DFT results

Rb4Ag2PAs (Amm2, orthorhombic) by DFT (PBEsol) → electron effective mass 0.42 electron masses
Sc2ZrTi3Mn2P4 (Cm) by r2SCAN meta-GGA (remark: doubtful) → formation energy -1.05 eV per atom
AuIn3SnSb (Pmm2), Ge substituting for Sn, 1 in 4 by DFT (PBEsol) → substitution energy 0.15 eV
Zr-Ag-Al compound Zr2AgAl2 (P4/mbm, tetragonal), (100)-oriented surface, 13.2 Å film by r²SCAN+SOC (remark: doubtful: it includes the strain energy of another functional's geometry) → surface energy 1.88 J/m²
CaMgAgGa (F-43m), (110) surface, 9.8 Å film by PET-OMAD-S (machine-learned potential) → surface energy 0.64 J/m²
silver gallium oxide (I-42d, tetragonal) by r2SCAN meta-GGA → formation energy -1.35 eV per atom
Ba-Mg-Sn compound Ba2Mg6Sn3 (P-62m, hexagonal) by r2SCAN meta-GGA → lattice constant a 8.841 Å, lattice constant c 4.842 Å, density 3.935 g/cm³, mean distance to the nearest neighbour 3.055 Å, shortest distance between two atoms 2.876 Å
BiSF (Pnma, orthorhombic), 2D form, 2 layers by r²SCAN+D3(BJ) → hole mass (harmonic mean over directions) 2.075 m_e
In3GaSe3S, tin incorporated on the gallium sublattice in a sheet, 1 in 4 by HSE06 hybrid DFT → calculated widest gap near the Fermi level 1.677 eV, calculated gap between filled and empty levels 0.000 eV
magnesium titanium sulfide (MgTi4S8) (R-3m, rhombohedral) by vdW-DF3-opt1 → density of states within about 0.4 eV of the Fermi level 0.485 states/eV per atom
cobalt zinc silicide (Co2ZnSi) (P4/mmm, tetragonal) by r2SCAN meta-GGA → formation energy -0.27 eV per atom
ErAgTe2 (P-421m), (100) surface, 3.5 Å film by PBEsol+U+SOC → density of states within about 0.2 eV of the Fermi level 1.139 states/eV per atom, largest spin moment on one atom 2.444 μB, largest orbital moment on one atom, in size 2.794 μB
tin germanide (SnGe5) (C2221, orthorhombic), gallium incorporated on the germanium sublattice (site 2 of 4), 1 in 20 by DFT-LDA → density of states within about 0.4 eV of the Fermi level 0.147 states/eV per atom
zinc zirconium germanide (Zn2ZrGe2) (Cmcm, orthorhombic), (001)-oriented surface, 5.7 Å film by HISS (remark: doubtful: it includes the strain energy of another functional's geometry) → surface energy 1.49 J/m²
Sr2Ir, (110) film, about 8 Å thick, with Rh for the outermost Ir by mBEEF → work function 2.83 eV
Zr4GeC2S (P-6m2), (11-20) surface, 5.0 Å film by WC (remark: doubtful: it includes the strain energy of another functional's geometry) → surface energy 2.34 J/m²
rubidium thallium iodide (RbTlI2) (R-3m, rhombohedral), lead incorporated on the thallium sublattice, 1 in 7 by mBEEF → net spin moment of the cell 0.994 μB, largest spin moment on one atom 0.304 μB
lanthanum gallium germanide (La3Ga3Ge) (Imm2, orthorhombic), (010)-oriented surface, 6.6 Å film by HSE06 hybrid DFT → density of states within about 0.2 eV of the Fermi level 0.708 states/eV per atom
Rh-Zn compound Rh3Zn (P63/mmc, hexagonal), neutral vacancy on the zinc sublattice, 24-atom cell by r2SCAN meta-GGA → density of states within about 0.4 eV of the Fermi level 1.269 states/eV per atom
In2Al2NP3 (Pmm2, orthorhombic), neutral indium-on-aluminum antisite, 32-atom cell, from the pure elements by DFT (PBEsol) → formation energy 1.25 eV
LaRu2SiAs (I4mm, tetragonal), (100)-oriented surface, 10.5 Å film by r2SCAN meta-GGA → mean distance to the nearest neighbour 2.493 Å, distance between the film's outermost nuclei 8.782 Å, shortest distance between two atoms 2.271 Å
scandium tantalum niobium germanide (Sc2TaNbGe2) (P-4m2, tetragonal), (001)-oriented surface, 7.4 Å film by HSE06 hybrid DFT (remark: doubtful) → density of states within about 0.2 eV of the Fermi level 0.561 states/eV per atom
calcium lanthanum zirconium oxide (CaLa2ZrO6) (P21/c, monoclinic), (010)-oriented surface, 9.0 Å film by r2SCAN meta-GGA → surface energy 1.10 J/m²
Mn3FeB2C2 (Pm, monoclinic) by HSE06 hybrid DFT → volume 9.2 Å³ per atom